Computed values

crystal  case  theory  remark  result
amorphous SiO2 with 4.1 OH per nm²  band of the Si-O stretch of OH bonded to Si (the 3rd highest in wavenumber of 3 such; 2 modes per cell) at the reacting site after the step O-SiHCl2* + H2O → O-SiHCl(OH)* + HCl (earlier: SiHCl3 binds at O-H and loses Cl as HCl), 1.5 nm² cell  r2SCAN+rVV10  one small patch, and a learned potential made the glass; the product may have lower forms  mean bond distance of the stretching bonds 1.622 Å; bond-parallel Cartesian force constant k∥ between the two bonded atoms 27.0 eV/Å²; relative weight of the specified vibration in the band 55 %
monoclinic hafnium(IV) oxide  niobium–tin defect pair (NbHf–SnHf), lowest-energy configuration for each charge state  HSE06  the supercell may bias an open shell's anisotropy; not checked against measurements  formation enthalpy change ΔHf of the defect (q = -2, EF = E_VBM) at -1.5% hydrostatic volumetric strain 259 meV; formation enthalpy change ΔHf of the defect (q = -2, EF = E_VBM) at +1.5% hydrostatic volumetric strain -238 meV; change in defect formation energy at -2% biaxial strain in the (001) plane for charge state -2, with the Fermi level at the VBM 513 meV; change in defect formation energy at +2% biaxial strain in the (001) plane for charge state -2, with the Fermi level at the VBM -541 meV; strain-induced shift in formation energy for charge state q = -2 with EF at the valence band maximum, uniaxial stress along [100], ε = -1% 161 meV; strain-induced shift in formation energy for charge state q = -2 with EF at the valence band maximum, uniaxial stress along [100], ε = +1% -167 meV